DFT results

InGaZnO4 (R3m) with V on 11.1% of the Zn sites (1.4×10²¹ cm⁻³) (crystal with Ga and Zn in separate layers, periodic array of neutral dopants, at the undoped r2SCAN lattice, no spin-orbit coupling) was studied in TASK on r²SCAN geometries (remark: not checked against measurements), where its centroid of the minority-spin V d resonance in the conduction band, measured from the valence band maximum equals 6.01 eV, its bottom of the minority-spin vanadium d level in the conduction band above the valence band edge equals 5.80 eV, its highest energy of the minority-spin V d-like states in the conduction band above the top of the valence band equals 6.31 eV, its degree of filling of the minority-spin vanadium d impurity level lying in the conduction band equals 0.0 % and its V weight of the minority-spin V d level in the CB equals 66 %.
Within LAK on r²SCAN geometries, V-substituted 4H-SiC (P63mc, 2.78% of C atoms replaced, dopant density 1.3×10²¹ cm⁻³) (ordered neutral dopants, h site next to 4 Si, undoped-host r2SCAN lattice, site symmetry Cs, no SOC) (remark: not checked against measurements; another form is close in energy, and other methods may prefer it) is found to have a centroid of the minority-spin V d resonance in the conduction band, measured from the valence band maximum of 3.86 eV, a bottom of the minority-spin vanadium d level in the conduction band above the valence band edge of 3.15 eV, a highest energy of the minority-spin V d-like states in the conduction band above the top of the valence band of 4.90 eV, a degree of filling of the minority-spin vanadium d impurity level lying in the conduction band of 0.0 % and a V weight of the minority-spin V d level in the CB of 43 %.